First-principles data

CH3CH(CH3)OH adsorbed on Ru(0001) precovered with 1.9 chd per nm², 1.59 nm² cell, chd: 1,3-cyclohexadiene; optB88-vdW//rev-vdW-DF2 (remark: the same calculation in rev-vdW-DF2 missed its lab check on clean surfaces; the clean surface's cell may differ in width); ΔE_ads relative to the clean surface (positive = weaker adsorption) 0.03 eV
TiSi2 (Cmcm), C49 structure, axes a < c < b, in tension along [001], other stresses relaxed; r²SCAN (remark: past the first instability in r2SCAN); frequency of the softest non-translational phonon mode in a small supercell under 15% tensile strain (negative values denote imaginary modes) -0.58 THz; frequency of the softest non-translational phonon mode in a small supercell under 17.5% tensile strain (negative values denote imaginary modes) -3.08 THz
reaction MoO2(CH3C(O)CHC(CH2)O)(acac)* → MoO2(acac)* + CH3C(O)CHC(CH2)O* on Mo(111), acac: acetylacetonate; r2SCAN+rVV10//rev-vdW-DF2 (remark: the same calculation in rev-vdW-DF2 missed its lab check); energy barrier for the surface reaction from the adsorbed initial state 0.69 eV
Cl-covered Ge(001)-2×1, reaction GeH4(g) + Cl* → GeH3* + HCl(g) (exchange with a surface group; the two bonds swap partners) at a surface Sn atom next to Ge, 2.56 nm² cell; r2SCAN+rVV10; Ge-Sn bond length of the newly formed bond in the product 2.61 Å
polar orthorhombic hafnium oxide (Pca2_1, orthorhombic), (Si_Hf + Y_Hf) complex, charge 0, spin 1/2, about C1 symmetry, nucleus: Hf with 7 O at 2.03 to 2.37 Å, 2.05 Å from the atom with the most spin; HSE06 (remark: a lower, rearranged state exists; the electron may be partly the host's own; the isotropic part lacks core polarization); ¹⁷⁷Hf isotropic hyperfine parameter a_iso -15.5 MHz; axial part (A∥ − A_iso)/2 of the ¹⁷⁷Hf hyperfine tensor -0.52 MHz
monoclinic (P21/c) ZrO2 with Ge on 6.25% of the cation sites and Sn on 6.25% of the cation sites, stress-free, one quasi-random Zr28Ge2Sn2O64 cell; r²SCAN (remark: not checked against measurements); shortest pseudocubic lattice parameter 5.135 Å; intermediate axis length of the pseudocubic unit cell 5.144 Å; long-axis lattice parameter of the pseudocubic cell 5.386 Å
gaseous WHCp2Br; ωB97X-D3(BJ); dipole moment 5.21 D
bixbyite In2O3 (Ia-3), Ga on In's site next to Mo on In's site, charge +3, on the In site with 6 O at 2.13 to 2.23 Å, atom: Mo with 6 O at 1.81 to 2.17 Å, part of the defect; r2SCAN ΔSCF (remark: such values missed their lab check, which had only other elements; less sure, as charge may have moved towards the hole); ΔE_B(Mo 3d) relative to Mo_In (q = +3) -0.09 eV; core-hole screening contribution to the Mo 3d binding-energy shift with respect to substitutional Mo_In with charge +3 0.04 eV
alpha-Al2O3 (R-3c), Y on Al's site next to Zn on Al's site, charge +1, spin 1, about C1 symmetry, nucleus: O with 4 Al at 1.88 to 2.04 Å, 2.45 Å from the atom with the most spin; HSE06; oxygen-17 hyperfine interaction tensor eigenvalue closest to zero 1.75 MHz; intermediate-magnitude principal value of the ¹⁷O hyperfine tensor 1.85 MHz; oxygen-17 hyperfine interaction tensor eigenvalue farthest from zero -36.8 MHz; core spin-polarisation contribution to A_iso(¹⁷O) 10.7 MHz
cobalt (Fm-3m, cubic), pair of substitutional titanium (replacing cobalt) and interstitial nitrogen atoms, 108-site supercell, 3.08 Å apart, sharing 3 host neighbours, N beside 6 Co; r²SCAN; shortest N-Co interatomic distance 1.86 Å
Ga-Zn-O in the amorphous phase (Ga:Zn at. ratio 2:1), O atom (bonded to 1 Ga and 2 Zn; 3.58 Å from the defect) at interstitial H (charge +1; as a hydroxyl; nearest metals Ga at 2.4 Å, Zn at 2.4 Å, Ga at 2.6 Å, Ga at 3.1 Å and Ga at 3.3 Å); HSE06 on r2SCAN geometries (remark: such values missed their lab check; a learned potential made the glass); ¹⁷O C_Q 5.52 MHz
FSG dielectric (SiOF) with [F] = 7 at.% (Si36F8O68), reaction Si-O + H2S → Si-SH + H-O of one molecule with one Si-O bond, at one 1.63 Å bond picked for a low product, with the attacked Si bonded to 4 O, and the leaving O to 2 Si at an angle of 128° to the bond; r2SCAN on r2SCAN+rVV10 geometries (remark: barely checked against measurements; the glass is a bond-switching model; probably about 0.2 eV too low, to judge by coupled cluster on molecules); transition state energy E_TS (referenced to the free gas and pristine glass) 3.17 eV; E_act with respect to the molecule's most favorable state next to the bond 2.82 eV
Sn_2 cluster on α-cristobalite SiO2(101) (2.4 OSiMe3/nm², 2.4 OH/nm²), lowest form found, unreacted with the surface; rev-vdW-DF2 (remark: the same calculation in r2SCAN+rVV10 missed its lab check; may include a change of the surface itself; an atom lies within the surface; the program warned about an electronic state); mean adsorption energy per atom relative to free atoms (positive = exothermic) 1.57 eV
amorphous In-Ga-Zn oxide (In:Ga:Zn = 3:2:1), Ga atom (bonded to 5 O; 2.29 Å from the defect) at an O vacancy (charge +2; the missing O was bonded to 1 In, 2 Ga and 1 Zn; nearest metals In at 2.3 Å, Ga at 2.3 Å, Ga at 2.4 Å, Zn at 2.9 Å and Ga at 3.0 Å); LAK on r2SCAN geometries (remark: such values missed their lab check; a learned potential made the glass; the sign means little, as η is near 1); quadrupole interaction constant C_Q of the ⁷¹Ga nucleus -22.6 MHz
Ge(111) terminated with one F per outermost Ge atom, etch step (*Ge)3GeF + H2O(g) + H2O(g) → (*Ge)3Ge(OH) + HF(g) + H2O(g) (H2O replacing F, with a second H2O as the proton's relay), 1.25 nm² cell; transition-state theory on r2SCAN+rVV10 (remark: this method missed its lab check on barriers; the products lie above the transition state); log10 of the rate coefficient in s⁻¹ for crossing the activation barrier from the adsorbed state, 25 °C 10.0; log10 of the rate coefficient in s⁻¹ for crossing the activation barrier from the adsorbed state, 250 °C 11.2; log10 of the rate coefficient in s⁻¹ for crossing the activation barrier from the adsorbed state, 600 °C 11.8
In-Ga-O in the amorphous phase (In:Ga at. ratio 1:5), Ga atom (bonded to 4 O; 2.54 Å from the defect) at interstitial H (charge +1; as a hydroxyl; nearest metals Ga at 2.2 Å, Ga at 2.5 Å, In at 2.6 Å, Ga at 2.8 Å and Ga at 3.0 Å); LAK on r2SCAN geometries (remark: such values missed their lab check; a learned potential made the glass); quadrupole interaction constant C_Q of the ⁷¹Ga nucleus -20.0 MHz
gaseous Rh(allyl)(CO)2, name: (allyl)dicarbonylrhodium; CCSD(T)//ωB97X-D3(BJ) (remark: not checked against measurements); vertical IP 8.16 eV; IE_ad 7.97 eV; EA (adiabatic) 0.39 eV; negative-ion vertical detachment energy 0.97 eV
reaction Cu(P(CH3)3)Cp(g) + 2 [AlH(CH3)2]2(g) → CuAl(s) + Al(CH3)2Cp(g) + 2 Al(CH3)3(g) + P(CH3)3(g) + 2 H2(g); ωB97M-V with measured sublimation enthalpies and rev-vdW-DF2's formation energy of the solid (remark: this method missed its lab check); reaction enthalpy at 298 K 0.23 eV
V_O–2F complex near the interface of a-HfO2 on a-SiO2, 2.7 Å into the amorphous HfO2 from interface 1; HSE06 (remark: one site in one model; includes a wider rearrangement of the stack; not checked against measurements); E_B (bound if positive) relative to 2 separate interstitial F atoms at 4.7 Å in a-HfO2, for E_F = E_CBM(a-HfO2) -0.83 eV
step CH3CH(CH3)OH* → CH3CH(CH3)O* + H* on hfac-precovered Rh(111) (1.3 hfac/nm²), 1.57 nm² cell, hfac: hexafluoroacetylacetonate; r2SCAN+rVV10//rev-vdW-DF2 (remark: the same calculation in rev-vdW-DF2 missed its lab check on clean surfaces' barriers; the barrier may be too high, as the path starts above the reactants' lowest state; any barrier to entering the layer is left out; the slab's lower magnetic state isn't used); TS energy vs. gas-phase reactant -0.35 eV
conversion of aqueous [Fe(C5H7O2)(H2O)4]²⁺ to [Fe(C5H7O2)2(H2O)2]⁺ with uptake of one C5H7O2⁻ and loss of 2 H2O, ligand, in any protonation state: acetylacetonate; r2SCAN-D4/SMD//B3LYP-D4 with 12 explicit outer waters (remark: the same calculation in ωB97M-V/SMD missed its lab check; the method's mean absolute error on like measurements is 2.9 log units); log10 K_assoc at T = 25 °C 11.3
Si-N bond-breaking reaction in wet etching of silicon nitride by aqueous F⁻ (cluster model SiF3-NHSiH3), 2 further explicit waters, etchant at 1 mol/L, associative path; B3LYP-D4/C-PCM (remark: this method missed its lab check; ωB97M-V's Si-N barriers are far below those from measured etch rates); G(top) − G(bottom) at 25 °C for the two points that set the ωB97M-V barrier 50.5 kJ mol⁻¹
ZrO2 with an amorphous structure, one triplet O2 molecule, at one cell's bottleneck, centred 1.53 Å from the nearest atom of the undisturbed glass, closest contact O to Zr 2.12 Å; r2SCAN on r2SCAN+rVV10 geometries (remark: not checked against measurements; a learned potential made the glass; bonds of the glass change; the search can miss sites where the gas takes an electron or reacts; for the intact gas, which may also react with the glass; the gas reacts beyond the saddle; a lower path may be missing; the gas is partly an ion, which semilocal DFT favours; some of the gas's spin passes to the glass); migration energy E_m (deepest site to the peak of the lowest-barrier path across the glass) 3.34 eV
a Si dangling bond (backed by three N) near the interface of Si3N4 on GaN(1-100), 4.5 Å into the amorphous Si3N4 from interface 1; HSE06 (remark: one site in one model; one charge is only metastable; this method missed its lab check); trap energy E_T − E_V for the +1/0 transition, with respect to the GaN valence band 3.24 eV; depth of the (+1/0) level below the GaN conduction band minimum -0.03 eV; (+1/0) charge transition level above the a-Si3N4 VBM 2.48 eV; (+1/0) charge transition level below the CBM of amorphous Si3N4 1.97 eV; trap energy E_T − E_V for the +1/-1 transition, with respect to the GaN valence band 3.22 eV; depth of the (+1/-1) level below the GaN conduction band minimum -0.01 eV